[RPBE on rescaled r²SCAN geometries] IrO2 in P42/mnm, He trapped at a vacancy of O, He next to 5 O and 2 Ir (remark: not checked against measurements): ZPE-uncorrected E_bind(He_i–vacancy) with attraction taken as positive = 0.25 eV, He–vacancy binding energy (relative to interstitial He, positive for attraction, with r2SCAN ZPE correction) = 0.25 eV